Simulation summary

Q: What does RPBE give for NiSi (Pnma) (MnP-type structure, axes b < a < c, in hydrostatic tension) (remark: not well converged with the k-mesh, so an early peak may not be real)?
A: The mean stress σ_m in hydrostatic tension at 0.8% mean normal strain is 3.49 GPa, the mean stress σ_m in hydrostatic tension at 2% mean normal strain is 8.06 GPa, the mean stress σ_m in hydrostatic tension at 4% mean normal strain is 13.9 GPa and the mean stress σ_m in hydrostatic tension at 6% mean normal strain is 17.9 GPa.